DFT results

AlAs model cluster Al(OH)2(H2O)-AsH2 at the third transition state of its aluminum–arsenic bond cleavage by H3PO4 in aqueous medium, 3 further explicit waters, etchant at 1 mol/L, a path on which the metal first binds the new group; at this point: H transfer
functional: ωB97M-V/SMD//B3LYP-D4
WBI(Al–As_leaving): 0.66
charge of the central Al in Knizia's intrinsic atomic orbital scheme: 1.33 e
leaving-arsenic IAO charge: -0.05 e